r²SCAN+rVV10 gives the reaction Si3H8(g) → SiH(SiH3)2* + H* (dissociative adsorption) at the two atoms of one dimer (bare Ge and bare Ge) on bare Ge(001)-2×1 surface (lateral cell area of 2.56 nm²) (remark: not checked against measurements) an adsorption energy before reaction (negative if bound) of -0.75 eV and an energy of the product relative to the separated reactants of -2.05 eV.

RPBE//r²SCAN+rVV10 predicts that the etch step (*Si)2(*SiH)Si(OCH3) + H2O(g) → (*Si)2Si(OCH3)(OH) + *SiH2 (H2O breaking the Si-Si dimer bond) on H-terminated Si(100)-(2×1) (one H per dimer atom) (1.18 nm² slab model) (remark: not checked against measurements) has a reactant adsorption energy (negative if bound) of 0.00 eV and an E(product) − E(separated reactants) of -0.34 eV.

RPBE//r²SCAN+rVV10 predicts that the etch step (*Ge)2(*SiF)GeF + HF(g) → (*Ge)(*SiF)GeF2 + *GeH (HF breaking the Ge-Ge back bond) on Si0.5Ge0.5(100)-(2×1), with one F on each dimer atom (A = 1.22 nm² per surface cell) (remark: not checked against measurements; one random arrangement of the alloy) has an adsorption energy before reaction (negative if bound) of -0.13 eV and an E(product) − E(separated reactants) of 0.49 eV.

HSE06-D3(BJ)//r²SCAN+rVV10 predicts that the reaction O-H* + AlMe2(OiPr) → O-AlMe(OiPr)* + CH4 (first ligand exchange) on hydroxylated monoclinic ZrO2(001) surface with a bridging OH density of 7.5 nm⁻² (lateral cell area of 1.07 nm²) (remark: not checked against measurements) has an adsorption energy before reaction (negative if bound) of -2.84 eV, a net reaction energy including product desorption, from separated reactants to separated products of -2.83 eV, a reaction energy for the lowest-energy site found, between separated reactants and separated products of -4.27 eV, a reaction energy from separated reactants to adsorbed products, before desorption of -3.05 eV and a ΔE_des of the gaseous product of 0.22 eV.

HSE06-D3(BJ)//r²SCAN+rVV10 with a ωB97M-V cluster correction gives the etch step (*CH2)SiF2(CH3) + H2O(g) → *CH3 + SiF2(CH3)(OH)(g) (H2O breaking the last Si-C back bond) on (101)-oriented α-cristobalite SiO2 with 4.9 single surface silanol groups per square nanometer (1.63 nm² slab model) (remark: not checked against measurements) a reactant adsorption energy (negative if bound) of -0.70 eV, a reaction energy ΔE_r (free reactants → free products) of -0.64 eV, a reaction energy from separated reactants to adsorbed products of -1.08 eV and an E_des of the gaseous product of 0.44 eV.

r²SCAN+rVV10 gives the reaction SiHCl3(g) → SiHCl2* + Cl* (dissociative adsorption) at the two atoms of one dimer (bare Si and bare Si) on Si0.25Ge0.75(001)-2×1 with co-adsorbed H on surrounding sites (lateral cell area of 2.51 nm²) (remark: not checked against measurements; one random arrangement of the alloy) an adsorption energy before reaction (negative if bound) of -0.39 eV and an energy of the product relative to the separated reactants of -2.38 eV.

r²SCAN+rVV10 gives the reaction N-AlMe(OiPr)* + NH2 → N-Al(OiPr)(CH2)* + NH3 (hydrogen abstraction by a radical; following N-H* + AlMe2(OiPr) → N-AlMe(OiPr)* + CH4; the grafted Al is bonded to one N and one NH2 of the surface) on AlN (10-10) facet with one Al–NH2 bond per top Al and one N–H bond per top N (lateral cell size 0.93 nm²) (remark: not checked against measurements; no other adsorption site was searched) a reactant adsorption energy (negative if bound) of -0.22 eV.

RPBE//r²SCAN+rVV10 gives the reaction GeH4(g) → GeH3* + H* (dissociative adsorption; GeH3 goes to the Ge atom and H to the Si atom) at the two atoms of one dimer (bare Si and bare Ge) on clean Si0.75Ge0.25(001)-(2×1) surface of a layer commensurate with the silicon lattice (−1.0% in-plane strain) (lateral cell area of 2.36 nm²) (remark: not checked against measurements; one random arrangement of the alloy) an adsorption energy before reaction (negative if bound) of 0.08 eV and a reaction energy at the most stable site found, from separated reactants to product of -1.35 eV.

RPBE//r²SCAN+rVV10 predicts that the etch step (*N)SiF3 + FNO(g) → *N(NO) + SiF4(g) (FNO breaking the last Si-N back bond; once the site has reacted with 2 HF) on a-Si3N4 slab carrying 4.3 F and 4.3 NH per nm² of surface (at the Si atom initially coordinated to three F at 1.57, 1.58 and 1.58 Å and one N at 1.67 Å, breaking the 1.67 Å bond, 1.16 nm² supercell) (remark: not checked against measurements; one patch of a glass that a learned potential made; one site of one small amorphous model; the surface is metastable, as it has a lower form) has a reactant adsorption energy (negative if bound) of 0.10 eV.

rev-vdW-DF2//r²SCAN+rVV10 gives the reaction SiH2Cl2(g) → SiH2Cl* + Cl* (dissociative adsorption; SiH2Cl goes to the Ge atom and Cl to the Sn atom) at the two atoms of one dimer (bare Ge and bare Sn) on otherwise H-saturated Ge(001)(2×1) (lateral cell area of 2.56 nm²) (remark: not checked against measurements) an adsorption energy before reaction (negative if bound) of -0.39 eV and an energy of the product relative to the separated reactants of -1.08 eV.

RPBE//r²SCAN+rVV10 predicts that the ligand transfer F* + SiCl4 → Cl* + SiFCl3, which hands Cl to a top Ga atom (originally bonded to 5 F) on GaF3(01-12) at its fivefold site (2.01 nm² cell) (remark: not checked against measurements) has an adsorption energy before reaction (negative if bound) of 0.44 eV, a reaction energy ΔE = E(separated products) − E(separated reactants) of -0.29 eV, a reaction energy from the separated reactants to the adsorbed products, before desorption of 0.52 eV and an energy change on desorption of the gaseous product of -0.81 eV.

r²SCAN+rVV10 predicts that the etch step NF3(g) → F (on 3 W) + NF2 (on 1 W) (NF3 breaking its N-F bond) on bare WC(0001), ending in W (0.88 nm² cell) (remark: not checked against measurements) has an adsorption energy before reaction (negative if bound) of -0.59 eV and an E(product) − E(separated reactants) of -4.16 eV.